First-principles data

ruthenium aluminide (RuAl) (Pm-3m), adsorbed H* on the (110) facet, surface: vicinal (5 4 -1) (no reconstruction), step-edge direction: [1-11], terrace width: 10.9 Å, coverage: 1 H per 10.3 Å of step, adsorption site: step, coordination: 1 Ru (step edge) + 1 Ru (terrace); DFT (PBEsol); z − z(unrelaxed step edge): 0.99 Å; lateral position relative to the bulk-terminated step edge (lower-terrace side positive): -1.01 Å; closest H-Ru contact: 1.80 Å
Cu (Fm-3m), solute Zn on the (111) surface, unreconstructed, with the B step (close-packed, with a triangular microfacet), on the vicinal (332) surface with terraces 11.7 Å wide, one Zn per 7.6 Å of step, with Zn in place of a top-layer Cu atom at the step's foot; DFT (PBEsol); z − z(unrelaxed step edge): -2.03 Å; lateral position relative to the bulk-terminated step edge (lower-terrace side positive): 0.82 Å; closest Zn-Cu contact: 2.48 Å